{"formula": "unsupported 6-cation-layer (100) slab cleaved from ferroelectric o-Hf₀.₅Zr₀.₅O₂ (Pca21)", "case": "polar axis: c, ordering: alternate Hf and Zr planes, adsorbate loading per face: 2 NH₃ per 26 Å²", "xc": "r2SCAN+rVV10", "remark": "not checked against measurements", "mean M–(μ_4-O) bond distance on the face with negative bound charge [Å]": 2.26, "mean Bader charge on O atoms coordinated to 4 cations on the negatively poled surface [e]": -1.36}